Simulation summary

We ran DFT (PBE) on trigonal TiCoNiSi6 in P3m1, No. 156 and found that its volume is 14.2 Å³/atom. When orthorhombic SrCa2MgSi2 in Pmn21, No. 31 is calculated with DFT (PBE) (remark: doubtful: the gap is so narrow that the bands may be crossed or inverted), the calculated band gap is 0.03 eV. We ran DFT (PBE) on tetragonal Fe2YSi2 in I4/mmm, No. 139 (fixed Fe2ZrSi2 cell) and found that its density of states within about 0.2 eV of the Fermi level is 0.960 states/eV per atom. When trigonal TaVN2 in P3m1, No. 156 (ε_[0001] = -1%, uniaxial) is calculated with DFT (PBEsol), the volume is 11.1 Å³/atom. When cubic NaLaHf2O6 in Fm-3m, No. 225 is calculated with DFT (LDA) (remark: doubtful), the mean electron effective mass is 2.41 m_e. We ran PET-OMat-S (machine-learned potential) on MgGeSSe in R3m and found that its formation energy is -0.73 eV/atom. We ran RPBE on B2 CoSi and found that its net magnetic moment is 0.33 μB/atom. When rocksalt HfC in Fm-3m, No. 225 (+2% biaxial strain in (001), no Poisson relaxation) is calculated with PET-OMAD-S (machine-learned potential), the lowest optical phonon at the zone centre (negative if imaginary) is 333.3 cm⁻¹. We ran DFT (PBEsol) on IrCu in Cmmm (on the lattice of CoCu) and found that its mean distance to the nearest neighbour is 2.402 Å and its mean distance from the Ir site to its 14 nearest neighbours is 2.590 Å. When hexagonal Mg2NiCu in P63mc, No. 186 is calculated with DFT (PBE), the volume is 15.7 Å³/atom. We ran DFT (r2SCAN) on Sn6PbSi3 in Cm and found that its density of states within about 0.2 eV of the Fermi level is 0.018 states/eV per atom. We ran DFT (PBEsol) on tetragonal BaCaTiNbO6 in P4mm, No. 99 (at 5 GPa) and found that its density of states at the Fermi level is 0.202 states/eV per atom.